Calculated properties

At the DFT (PBEsol) level, In4AlSbPAs5 (Cm) shows an avg. NN distance at the Sb site (4 neighbors) of 2.791 Å.